Relaxed structures from a DFT study of these cases:
- C on Si's site with added H near the interface of nitrided SiO2 on the polar faces of 4H-SiC
- C on Si's site near the interface of nitrided SiO2 on the polar faces of 4H-SiC

They can include metastable forms and reference structures, such as a clean host or a free molecule. Learned potentials proposed many of the starting structures, and made any amorphous part.

A periodic cell (C84H4N13O62Si121, charge +1), relaxed in r2SCAN:
284
Lattice="11.0972 0 0 -0.4268 11.089 0 -0.4669 -0.38 26.8402" pbc="T T T"
C 7.97 0.72 0.554
C 2.009 2.077 0.72
C 3.268 7.306 0.704
C 0.192 7.969 0.687
C 10.112 2.958 0.801
C 6.325 6.529 0.763
N 4.987 1.395 0.934
C 1.197 5.077 0.871
N 8.361 8.806 0.899
N 5.39 9.583 0.875
N 10.527 10.992 0.908
N 7.072 3.623 0.977
N 4.172 4.301 0.984
N 9.232 5.843 1.01
N 2.433 10.269 0.953
Si 9.712 1.157 1.312
Si 5.011 7.868 1.279
Si 1.975 8.571 1.338
Si 10.033 9.31 1.299
Si 7.089 10.027 1.256
Si 1.56 0.345 1.363
Si 6.662 1.92 1.355
Si 3.738 2.605 1.364
Si 0.745 3.35 1.427
Si 8.754 4.154 1.425
Si 5.821 4.79 1.443
Si 2.925 5.532 1.433
Si 8.032 7.094 1.406
Si 4.123 10.774 1.363
Si -0.176 6.273 1.461
C 9.667 1.156 3.224
C 4.977 7.787 3.202
C 1.973 8.521 3.245
C 10.115 9.266 3.224
C 7.114 10.047 3.192
C 1.562 0.402 3.259
C 6.686 1.876 3.258
C 3.69 2.606 3.268
C 0.723 3.357 3.302
C 8.803 4.108 3.294
C 5.83 4.838 3.317
C 2.86 5.58 3.306
C -0.139 6.317 3.313
C 7.962 7.076 3.284
C 4.128 10.748 3.256
Si 8.822 10.509 3.848
Si 6.262 0.155 3.879
Si 3.273 0.883 3.887
Si 0.285 1.625 3.889
Si 8.387 2.374 3.889
Si 5.394 3.1 3.917
Si 2.434 3.843 3.918
Si 10.513 4.595 3.902
Si 7.53 5.348 3.921
Si 4.563 6.079 3.907
Si 1.57 6.807 3.909
Si 9.671 7.566 3.905
Si 6.682 8.316 3.858
Si 3.696 9.02 3.863
Si 0.71 9.771 3.892
C 6.268 0.148 5.786
C 3.291 0.873 5.786
C 0.291 1.639 5.798
C 8.391 2.372 5.79
C 5.38 3.093 5.834
C 2.418 3.843 5.817
C 10.495 4.622 5.769
C 7.518 5.345 5.807
C 4.556 6.075 5.798
C 1.567 6.813 5.805
C 9.668 7.579 5.797
C 6.678 8.3 5.772
C 3.702 9.013 5.777
C 0.727 9.789 5.819
C 8.826 10.506 5.759
Si 1.605 0.438 6.432
Si 9.677 1.132 6.391
Si 6.687 1.869 6.415
Si 3.663 2.574 6.444
Si 0.67 3.401 6.359
Si 8.795 4.114 6.395
Si 5.814 4.831 6.428
Si 2.855 5.577 6.413
Si -0.157 6.344 6.399
Si 7.959 7.071 6.414
Si 4.983 7.791 6.414
Si 2 8.535 6.421
Si 10.111 9.298 6.419
Si 7.123 10.011 6.402
Si 4.144 10.727 6.407
C 0.538 3.534 8.197
C 9.699 1.133 8.274
C 6.694 1.866 8.309
C 8.761 4.125 8.271
C 5.782 4.793 8.321
C 2.852 5.556 8.295
C -0.168 6.378 8.279
C 7.965 7.065 8.311
C 4.989 7.771 8.311
C 2.004 8.527 8.323
C 10.149 9.331 8.317
C 7.137 10.002 8.302
C 4.168 10.702 8.315
C 1.719 0.545 8.395
C 3.559 2.462 8.402
H 1.281 2.816 8.515
Si 10.016 2.886 8.844
Si 7.995 0.628 8.941
Si 7.094 3.602 8.938
Si 1.115 5.176 8.868
Si 9.246 5.83 8.926
Si 6.254 6.535 8.949
Si 8.427 8.795 8.945
Si -0.078 -0.034 8.978
Si 5.033 1.304 8.974
Si 4.079 4.292 8.991
Si 3.293 7.274 8.963
Si 0.285 8.062 8.955
Si 5.447 9.473 8.951
Si 2.495 10.204 8.992
C 2.425 1.706 9.08
C 2.158 1.97 10.541
C 10.103 2.825 10.688
C 1.18 5.097 10.724
C 8.011 0.622 10.834
C 5.035 1.337 10.847
C 7.15 3.586 10.83
C 9.281 5.797 10.827
C 6.287 6.533 10.842
C 8.432 8.773 10.838
C -0.09 -0.102 10.861
C 4.158 4.317 10.876
C 3.296 7.253 10.866
C 0.296 8.013 10.861
C 5.437 9.467 10.852
C 2.459 10.194 10.881
Si 0.772 3.303 11.044
Si 9.725 1.139 11.443
Si 8.883 4.059 11.427
Si 8.003 7.04 11.441
Si 1.616 0.349 11.496
Si 6.735 1.861 11.457
Si 3.758 2.582 11.452
Si 5.885 4.814 11.49
Si 2.854 5.529 11.496
Si -0.11 6.265 11.48
Si 5.003 7.736 11.505
Si 2.002 8.467 11.504
Si 10.132 9.267 11.49
Si 7.141 9.988 11.469
Si 4.173 10.7 11.49
C 0.818 3.25 12.781
C 9.752 1.155 13.334
C 6.715 1.867 13.319
C 8.936 4.028 13.337
C 8.02 7.04 13.303
C 3.716 2.577 13.35
C 5.931 4.813 13.397
C 2.846 5.481 13.423
C -0.098 6.224 13.425
C 4.991 7.703 13.423
C 1.992 8.459 13.381
C 10.135 9.293 13.393
C 7.135 9.992 13.353
C 4.168 10.688 13.369
C 1.628 0.39 13.474
Si -0.326 4.344 13.822
Si 0.394 1.807 13.86
Si 8.438 2.344 13.933
Si 2.25 3.706 13.852
Si 7.696 5.311 13.926
Si 3.707 8.959 13.947
Si 6.285 0.143 13.967
Si 3.365 0.862 14.011
Si 5.454 3.109 13.995
Si 9.699 7.558 13.963
Si 6.723 8.244 13.985
Si 8.829 10.537 13.959
Si 4.575 5.944 14.061
Si 1.589 6.706 14.095
Si 0.742 9.715 14.078
C 0.763 3.28 15.118
O 7.987 5.422 15.536
H 6.733 8.236 15.465
O 3.658 0.957 15.632
O 8.42 2.186 15.571
O 3.507 8.925 15.566
O 8.579 10.735 15.59
N 6.326 0.404 15.704
N 5.385 3.093 15.75
O 4.562 5.667 15.697
N 9.53 7.752 15.67
N 0.756 9.413 15.822
N 1.653 6.776 15.868
Si 7.949 0.752 16.212
H 0.721 3.279 16.205
Si 5.075 1.455 16.307
Si 2.152 8.42 16.309
Si 9.017 6.292 16.438
Si 5.024 4.487 16.741
O 10.391 5.419 16.697
Si -0.607 8.761 16.708
Si 0.634 6.237 17.193
O 6.139 5.167 17.709
O 0.049 7.668 17.725
O 7.938 0.875 17.787
O 3.924 3.921 17.828
O 8.247 6.749 17.752
O 2.606 8.405 17.833
O 9.771 9.673 17.832
O 4.92 1.515 17.919
Si 6.892 6.344 18.526
O 1.175 5.644 18.622
O 5.981 7.677 18.681
O 0.29 0.633 18.825
Si 4.001 2.585 18.762
O 2.521 1.976 18.962
Si 10.018 10.456 19.226
Si 7.631 0.381 19.291
O 6.033 10.341 19.318
Si 2.483 8.844 19.372
O 2.088 10.411 19.375
Si 1.73 0.727 19.572
Si 5.552 8.834 19.738
O 9.008 -0.262 19.795
O 7.444 5.806 19.937
Si 0.691 6.368 20.039
O 3.964 8.762 19.997
O 10.149 6.212 20.123
O 1.441 7.829 20.099
O 7.421 1.729 20.152
O 4.625 2.814 20.224
O -0.37 9.796 20.566
Si 8.81 5.52 20.761
O 8.931 3.893 20.876
O 6.249 8.449 21.138
O 1.421 0.854 21.172
Si 7.92 2.711 21.354
O 1.198 5.648 21.403
Si 5.123 2.624 21.749
Si 0.208 10.668 21.834
O 6.546 3.387 21.91
O 5.425 1.078 22.155
O 8.566 6.144 22.223
O 7.585 10.439 22.17
O 8.651 1.845 22.516
Si 6.601 9.211 22.503
O 10.522 0.043 22.774
O 3.98 3.132 22.758
O 1.257 9.902 22.808
Si 8.969 0.334 23.01
Si 1.292 5.786 23.006
O 5.293 9.808 23.237
Si 5.268 0.236 23.529
Si 7.719 6.619 23.493
O 2.348 6.926 23.453
O 7.328 8.172 23.459
O 1.823 4.379 23.568
O 6.385 5.716 23.672
O -0.102 6.14 23.736
O 3.71 0.229 23.877
Si 3.18 3.668 24.046
Si 2.026 10.362 24.165
O 8.625 0.022 24.582
O 4.58 7.326 24.728
O 6.131 0.863 24.774
O 4.192 4.686 24.794
Si 5.289 5.868 24.838
O 8.624 6.542 24.812
Si 2.982 7.532 24.801
O 2.56 9.066 24.948
O 1.495 0.139 25.133
O 2.644 2.539 25.077
Si 10.116 6.066 25.092
O -0.067 2.17 25.212
O 8.253 2.382 25.354
Si 7.59 0.876 25.508
O 9.974 4.484 25.468
Si 1.412 1.663 25.678
Si 9.72 2.925 25.817
O 2.503 6.712 26.132
O -0.304 7.165 26.12
O 6.125 5.861 26.219
H 0.778 4.7 26.621

A periodic cell (C84H4N13O62Si121, charge +2, net moment 1 μB), relaxed in r2SCAN:
284
Lattice="11.0972 0 0 -0.4268 11.089 0 -0.4669 -0.38 26.8402" pbc="T T T"
C 7.967 0.723 0.547
C 2.005 2.078 0.715
C 3.255 7.289 0.674
C 0.201 7.954 0.664
C 10.107 2.961 0.794
C 6.311 6.526 0.751
N 4.984 1.396 0.93
C 1.19 5.071 0.864
N 8.365 8.807 0.898
N 5.388 9.589 0.87
N 2.433 10.276 0.95
N 10.526 10.993 0.906
N 7.066 3.625 0.971
N 4.165 4.298 0.98
N 9.223 5.846 1.006
Si 7.089 10.036 1.248
Si 9.705 1.162 1.303
Si 6.659 1.921 1.349
Si 5.012 7.887 1.281
Si 1.976 8.596 1.339
Si 10.031 9.321 1.297
Si 1.557 0.354 1.358
Si 3.732 2.602 1.36
Si 0.739 3.345 1.423
Si 8.748 4.152 1.419
Si 5.812 4.785 1.441
Si 2.916 5.516 1.431
Si 8.032 7.099 1.405
Si 4.124 10.784 1.36
Si -0.182 6.261 1.457
C 9.667 1.155 3.216
C 4.97 7.786 3.192
C 1.975 8.517 3.232
C 10.118 9.261 3.217
C 7.113 10.046 3.184
C 1.562 0.402 3.255
C 6.685 1.876 3.252
C 3.688 2.606 3.264
C 0.719 3.356 3.297
C 8.799 4.108 3.288
C 5.826 4.836 3.312
C 2.856 5.578 3.3
C -0.143 6.316 3.306
C 7.955 7.074 3.28
C 4.127 10.749 3.252
Si 8.818 10.514 3.844
Si 6.261 0.159 3.878
Si 3.272 0.886 3.889
Si 0.282 1.627 3.888
Si 8.383 2.375 3.887
Si 5.39 3.099 3.917
Si 2.43 3.84 3.917
Si 10.509 4.592 3.899
Si 7.525 5.344 3.92
Si 4.557 6.075 3.906
Si 1.567 6.803 3.906
Si 9.668 7.564 3.904
Si 6.681 8.319 3.859
Si 3.697 9.028 3.867
Si 0.708 9.778 3.892
C 6.267 0.147 5.781
C 3.29 0.872 5.784
C 0.291 1.636 5.793
C 8.39 2.37 5.784
C 5.379 3.091 5.83
C 2.417 3.841 5.813
C 10.493 4.621 5.764
C 7.514 5.343 5.802
C 4.553 6.073 5.793
C 1.565 6.811 5.798
C 9.665 7.576 5.792
C 6.674 8.299 5.767
C 3.7 9.012 5.773
C 0.726 9.786 5.814
C 8.825 10.503 5.752
Si 1.605 0.437 6.435
Si 9.677 1.131 6.391
Si 6.686 1.867 6.416
Si 3.662 2.572 6.447
Si 0.67 3.399 6.358
Si 8.794 4.112 6.395
Si 5.812 4.827 6.429
Si 2.853 5.573 6.413
Si -0.159 6.34 6.399
Si 7.957 7.066 6.414
Si 4.981 7.787 6.416
Si 1.999 8.53 6.424
Si 10.109 9.294 6.419
Si 7.122 10.009 6.403
Si 4.144 10.726 6.41
C 0.536 3.532 8.193
C 9.697 1.131 8.27
C 6.693 1.864 8.306
C 8.759 4.123 8.267
C 5.78 4.791 8.318
C 2.851 5.554 8.291
C -0.171 6.377 8.275
C 7.962 7.063 8.307
C 4.987 7.769 8.308
C 2.003 8.524 8.321
C 10.148 9.33 8.313
C 7.136 10 8.298
C 4.167 10.7 8.312
C 1.718 0.542 8.394
C 3.558 2.46 8.4
H 1.279 2.816 8.516
Si 10.015 2.884 8.844
Si 7.995 0.626 8.941
Si 7.093 3.599 8.939
Si 1.115 5.173 8.869
Si 9.245 5.827 8.927
Si 6.252 6.532 8.95
Si 8.426 8.792 8.946
Si -0.079 -0.035 8.979
Si 5.033 1.303 8.975
Si 4.077 4.29 8.992
Si 3.292 7.271 8.965
Si 0.284 8.06 8.957
Si 5.446 9.471 8.953
Si 2.494 10.202 8.994
C 2.423 1.706 9.079
C 2.157 1.967 10.539
C 10.101 2.823 10.685
C 1.178 5.096 10.722
C 8.011 0.62 10.832
C 5.035 1.335 10.846
C 7.149 3.584 10.827
C 9.28 5.795 10.824
C 6.286 6.531 10.84
C 8.432 8.771 10.835
C -0.091 -0.103 10.859
C 4.157 4.316 10.873
C 3.295 7.251 10.864
C 0.294 8.011 10.859
C 5.437 9.465 10.85
C 2.459 10.192 10.879
Si 0.77 3.301 11.045
Si 9.724 1.138 11.444
Si 8.881 4.057 11.429
Si 8.002 7.038 11.442
Si 1.615 0.347 11.499
Si 6.733 1.86 11.458
Si 3.757 2.581 11.453
Si 5.883 4.812 11.492
Si 2.852 5.527 11.498
Si -0.111 6.264 11.483
Si 5.002 7.734 11.507
Si 2.001 8.465 11.506
Si 10.131 9.266 11.492
Si 7.14 9.987 11.47
Si 4.173 10.699 11.492
C 0.818 3.248 12.78
C 9.752 1.153 13.332
C 6.716 1.865 13.318
C 3.716 2.575 13.349
C 8.936 4.026 13.335
C 8.019 7.039 13.301
C 5.931 4.811 13.395
C 2.846 5.478 13.422
C -0.099 6.222 13.423
C 4.99 7.701 13.421
C 1.991 8.457 13.38
C 10.135 9.291 13.392
C 7.135 9.99 13.352
C 4.168 10.686 13.368
C 1.628 0.388 13.472
Si -0.327 4.342 13.825
Si 0.393 1.805 13.861
Si 8.437 2.342 13.936
Si 2.248 3.704 13.854
Si 7.694 5.31 13.927
Si 3.706 8.958 13.948
Si 6.284 0.143 13.97
Si 3.364 0.861 14.013
Si 5.452 3.108 13.999
Si 9.698 7.557 13.966
Si 6.722 8.242 13.987
Si 8.828 10.536 13.961
Si 4.574 5.942 14.064
Si 1.588 6.705 14.097
Si 0.741 9.713 14.081
C 0.762 3.278 15.118
O 7.985 5.42 15.536
H 6.731 8.234 15.466
O 3.659 0.956 15.632
O 8.421 2.185 15.57
O 3.505 8.925 15.565
O 8.578 10.735 15.589
N 6.327 0.404 15.705
O 4.563 5.665 15.696
N 9.527 7.75 15.67
N 5.385 3.092 15.75
N 0.754 9.41 15.822
N 1.654 6.775 15.866
Si 7.95 0.752 16.216
H 0.72 3.276 16.205
Si 5.075 1.454 16.311
Si 2.152 8.418 16.311
Si 9.016 6.288 16.44
Si 5.024 4.487 16.745
O 10.393 5.415 16.689
Si -0.609 8.758 16.71
Si 0.634 6.233 17.19
O 6.139 5.167 17.713
O 0.048 7.664 17.723
O 7.94 0.875 17.79
O 3.921 3.921 17.827
O 8.251 6.74 17.756
O 2.608 8.399 17.834
O 9.768 9.67 17.832
O 4.919 1.515 17.921
Si 6.892 6.344 18.53
O 1.175 5.639 18.617
O 5.985 7.679 18.679
O 0.289 0.629 18.827
Si 3.998 2.585 18.763
O 2.521 1.975 18.965
Si 10.017 10.453 19.226
Si 7.632 0.381 19.294
O 6.032 10.343 19.32
Si 2.485 8.841 19.372
O 2.088 10.407 19.373
Si 1.73 0.724 19.572
Si 5.553 8.834 19.736
O 9.008 -0.265 19.8
O 7.443 5.814 19.945
Si 0.693 6.366 20.032
O 3.966 8.76 19.999
O 10.153 6.213 20.125
O 1.445 7.824 20.1
O 7.423 1.728 20.157
O 4.625 2.819 20.224
O -0.371 9.788 20.564
Si 8.812 5.523 20.761
O 8.931 3.897 20.88
O 6.25 8.448 21.137
O 1.423 0.846 21.173
Si 7.924 2.713 21.355
O 1.204 5.639 21.395
Si 5.126 2.623 21.744
Si 0.207 10.66 21.828
O 6.549 3.382 21.917
O 5.414 1.074 22.152
O 8.578 6.147 22.229
O 7.573 10.45 22.175
O 8.66 1.85 22.519
Si 6.596 9.216 22.498
O 10.522 0.034 22.773
O 3.987 3.136 22.761
O 1.253 9.894 22.81
Si 8.972 0.336 23.005
Si 1.303 5.781 22.992
O 5.284 9.802 23.239
O 2.36 6.923 23.443
Si 5.262 0.233 23.523
Si 7.728 6.633 23.489
O 7.326 8.181 23.462
O 1.828 4.382 23.576
O 6.397 5.723 23.679
O -0.085 6.149 23.735
O 3.707 0.223 23.889
Si 3.186 3.667 24.044
Si 2.018 10.362 24.163
O 8.632 0.03 24.583
O 4.579 7.326 24.75
O 6.128 0.862 24.77
O 4.194 4.689 24.802
Si 5.293 5.867 24.832
O 8.637 6.566 24.815
Si 2.983 7.541 24.782
O 2.541 9.062 24.959
O 1.488 0.138 25.136
O 2.648 2.54 25.081
Si 10.122 6.064 25.073
O -0.067 2.178 25.208
O 8.246 2.392 25.352
Si 7.588 0.881 25.494
O 9.973 4.492 25.469
Si 1.411 1.665 25.669
Si 9.717 2.928 25.807
O 2.504 6.707 26.131
O -0.285 7.181 26.113
O 6.125 5.87 26.223
H 0.773 4.688 26.614

A periodic cell (C84H4N13O62Si121, charge +1), relaxed in r2SCAN:
284
Lattice="11.0972 0 0 -0.4268 11.089 0 -0.4669 -0.38 26.8402" pbc="T T T"
C 7.978 0.693 0.545
C 2.023 2.05 0.713
C 3.282 7.28 0.699
C 0.205 7.936 0.695
C 10.125 2.93 0.8
C 6.339 6.503 0.762
N 5.002 1.368 0.929
C 1.212 5.048 0.872
N 8.373 8.775 0.897
N 5.402 9.555 0.869
N 2.448 10.237 0.941
N 10.538 10.959 0.9
N 7.094 3.599 0.987
N 4.192 4.275 0.982
N 9.248 5.813 1.02
Si 1.574 0.312 1.349
Si 9.72 1.124 1.3
Si 5.025 7.842 1.277
Si 1.99 8.541 1.334
Si 10.044 9.278 1.297
Si 7.1 9.998 1.25
Si 6.677 1.893 1.354
Si 3.753 2.579 1.359
Si 0.76 3.32 1.423
Si 8.777 4.125 1.438
Si 5.84 4.766 1.444
Si 2.943 5.506 1.426
Si 8.046 7.065 1.408
Si 4.136 10.747 1.357
Si -0.161 6.237 1.473
C 1.577 0.364 3.241
C 9.673 1.12 3.207
C 4.991 7.762 3.201
C 1.988 8.49 3.238
C 10.125 9.228 3.22
C 7.123 10.018 3.186
C 4.138 10.723 3.25
C 6.701 1.849 3.253
C 3.706 2.581 3.262
C 0.743 3.318 3.297
C 8.833 4.077 3.315
C 5.852 4.814 3.317
C 2.879 5.555 3.3
C -0.121 6.271 3.333
C 7.978 7.045 3.288
Si 8.831 10.474 3.839
Si 6.272 0.13 3.876
Si 3.281 0.859 3.884
Si 0.292 1.579 3.86
Si 8.4 2.341 3.889
Si 5.412 3.076 3.911
Si 2.452 3.819 3.907
Si 10.552 4.541 3.934
Si 7.554 5.316 3.929
Si 4.581 6.054 3.905
Si 1.589 6.781 3.906
Si 9.687 7.527 3.909
Si 6.696 8.287 3.857
Si 3.709 8.997 3.86
Si 0.721 9.736 3.878
C 0.287 1.562 5.744
C 6.272 0.129 5.781
C 3.285 0.862 5.781
C 8.403 2.341 5.788
C 5.403 3.078 5.818
C 2.442 3.827 5.802
C 10.57 4.537 5.844
C 7.555 5.309 5.817
C 4.575 6.055 5.801
C 1.587 6.793 5.804
C 9.691 7.524 5.803
C 6.695 8.272 5.771
C 3.711 8.998 5.774
C 0.73 9.742 5.796
C 8.829 10.466 5.75
Si 1.59 0.382 6.416
Si 9.676 1.093 6.379
Si 6.693 1.851 6.416
Si 3.688 2.575 6.436
Si 0.756 3.245 6.364
Si 8.836 4.069 6.411
Si 5.841 4.809 6.425
Si 2.868 5.567 6.401
Si -0.118 6.295 6.4
Si 7.976 7.039 6.419
Si 4.996 7.78 6.41
Si 2.01 8.52 6.42
Si 10.117 9.257 6.404
Si 7.123 9.99 6.399
Si 4.141 10.723 6.405
C 1.642 0.503 8.338
C 9.672 1.097 8.263
C 6.673 1.869 8.306
C 3.534 2.53 8.345
C 0.869 2.959 8.266
C 8.864 4.083 8.286
C 5.818 4.796 8.316
C 2.895 5.616 8.298
C -0.145 6.347 8.291
C 7.982 7.041 8.317
C 5.011 7.791 8.306
C 2.005 8.55 8.326
C 10.126 9.297 8.301
C 7.128 9.997 8.297
C 4.147 10.726 8.304
H 1.388 3.92 8.447
Si -0.102 -0.06 8.941
Si 7.966 0.631 8.933
Si 4.949 1.364 8.941
C 2.036 1.983 8.866
Si 10.106 2.791 8.878
Si 7.13 3.586 8.94
Si 8.411 8.785 8.945
Si 5.431 9.508 8.948
Si 4.093 4.298 8.97
Si 1.248 5.497 9.043
Si 9.261 5.807 8.952
Si 6.264 6.539 8.951
Si 3.326 7.35 8.97
Si 0.287 8.097 8.966
Si 2.444 10.28 8.962
C 2.022 2.087 10.515
C 10.08 2.852 10.71
C -0.12 -0.08 10.836
C 7.985 0.647 10.828
C 4.988 1.373 10.827
C 7.134 3.609 10.829
C 1.168 5.17 10.794
C 9.273 5.817 10.845
C 6.272 6.556 10.844
C 8.413 8.793 10.836
C 5.417 9.499 10.847
C 4.137 4.346 10.862
C 3.287 7.298 10.872
C 0.277 8.049 10.868
C 2.429 10.249 10.863
Si 0.742 3.337 11.076
Si 1.586 0.423 11.449
Si 9.703 1.158 11.441
Si 6.694 1.884 11.442
Si 3.682 2.603 11.403
Si 8.859 4.076 11.441
Si 7.984 7.064 11.447
Si 5.864 4.834 11.485
Si 2.871 5.571 11.53
Si -0.142 6.322 11.53
Si 4.996 7.773 11.509
Si 1.987 8.524 11.502
Si 10.109 9.306 11.488
Si 7.12 10.015 11.463
Si 4.143 10.739 11.469
C 0.771 3.33 12.81
C 9.726 1.188 13.332
C 6.683 1.897 13.307
C 3.677 2.614 13.325
C 8.909 4.061 13.35
C 7.998 7.073 13.308
C 7.112 10.025 13.347
C 5.907 4.845 13.395
C 2.834 5.522 13.444
C 4.973 7.74 13.426
C 1.971 8.504 13.378
C 10.111 9.33 13.391
C 4.14 10.725 13.352
C 1.596 0.438 13.452
C -0.125 6.271 13.455
Si 0.367 1.852 13.86
Si 8.405 2.373 13.931
Si 2.223 3.744 13.864
Si -0.358 4.387 13.861
Si 7.67 5.343 13.932
Si 3.687 9.003 13.941
Si 6.255 0.176 13.954
Si 3.332 0.902 13.989
Si 5.415 3.138 13.977
Si 9.672 7.603 13.974
Si 6.703 8.282 13.987
Si 8.804 10.573 13.956
Si 4.564 5.981 14.073
Si 1.573 6.754 14.103
Si 0.718 9.765 14.068
C 0.74 3.312 15.143
O 7.968 5.461 15.541
H 6.715 8.275 15.467
O 3.626 0.988 15.613
O 8.383 2.209 15.568
O 3.488 8.972 15.561
O 8.55 10.762 15.586
N 6.294 0.428 15.693
N 5.349 3.118 15.736
O 4.562 5.704 15.708
N 9.502 7.796 15.678
N 0.733 9.457 15.815
N 1.643 6.826 15.872
Si 7.915 0.774 16.207
H 0.71 3.289 16.23
Si 5.041 1.48 16.292
Si 2.134 8.473 16.308
Si 8.999 6.331 16.442
Si 5.014 4.508 16.74
O 10.379 5.463 16.691
Si -0.625 8.803 16.707
Si 0.621 6.281 17.191
O 6.143 5.17 17.708
O 0.034 7.711 17.724
O 7.907 0.884 17.783
O 3.918 3.948 17.837
O 8.238 6.772 17.764
O 2.585 8.469 17.833
O 9.752 9.713 17.83
O 4.893 1.532 17.906
Si 6.886 6.347 18.532
O 1.168 5.678 18.612
O 5.966 7.673 18.69
O 0.301 0.654 18.823
Si 3.997 2.607 18.766
O 2.516 2.011 18.99
Si 10.017 10.488 19.224
Si 7.623 0.396 19.291
O 6.04 10.339 19.331
Si 2.476 8.874 19.382
O 2.099 10.445 19.418
Si 1.728 0.757 19.592
Si 5.548 8.833 19.746
O 9.014 -0.212 19.799
O 7.443 5.803 19.939
Si 0.688 6.388 20.037
O 3.959 8.77 20
O 7.406 1.744 20.149
O 10.147 6.221 20.122
O 1.435 7.85 20.1
O 4.643 2.824 20.221
O -0.375 9.814 20.558
Si 8.812 5.522 20.761
O 8.935 3.894 20.879
O 6.239 8.437 21.145
O 1.397 0.88 21.188
Si 7.924 2.713 21.355
O 1.2 5.659 21.395
Si 5.135 2.622 21.746
Si 0.205 10.673 21.834
O 6.554 3.387 21.924
O 5.436 1.074 22.149
O 8.573 6.145 22.224
O 7.589 10.424 22.159
O 8.657 1.832 22.505
Si 6.602 9.202 22.506
O 10.521 0.024 22.788
O 3.986 3.12 22.754
O 1.264 9.9 22.791
Si 8.967 0.32 23.003
Si 1.298 5.78 23
O 5.3 9.805 23.243
O 2.358 6.914 23.45
Si 5.273 0.235 23.524
Si 7.726 6.612 23.496
O 7.33 8.165 23.465
O 1.83 4.367 23.55
O 6.395 5.705 23.672
O -0.093 6.126 23.738
O 3.712 0.227 23.863
Si 3.184 3.659 24.038
Si 2.035 10.353 24.151
O 8.614 0.005 24.572
O 4.592 7.314 24.728
O 6.129 0.863 24.774
O 4.196 4.676 24.789
Si 5.297 5.854 24.837
O 8.634 6.531 24.814
Si 2.994 7.522 24.796
O 2.574 9.057 24.931
O 1.503 0.123 25.124
O 2.646 2.531 25.072
Si 10.124 6.046 25.092
O -0.06 2.152 25.21
O 8.259 2.363 25.354
Si 7.59 0.86 25.504
O 9.979 4.464 25.468
Si 1.42 1.646 25.671
Si 9.727 2.905 25.816
O 2.513 6.702 26.125
O -0.292 7.133 26.129
O 6.135 5.838 26.218
H 0.786 4.678 26.621
